ordered Ti0.5Hf0.5C (space group P4/mmm, No. 123) by DFT (PBEsol) => stiffness matrix element C13 106.8 GPa, stiffness matrix element C33 545.4 GPa, stiffness matrix element C44 169.0 GPa, direction-averaged Drude plasma frequency 3.517 eV, ωp (basal plane) 3.494 eV, Drude plasma energy ħω_p along the c axis 3.562 eV